the reaction ZrCpCl2* → ZrCpCl* + Cl* on Al-terminated D023-ZrAl3(110) was studied in rev-vdW-DF2, where its Zr-Cl distance in the transition state (breaking bond) equals 3.45 Å, its magnitude of the transition state's imaginary frequency (rigid slab) equals 79 cm-1, its net Bader charge on the adsorbate in the transition state equals -0.76 e and its zero-point correction to the forward barrier equals -0.02 eV.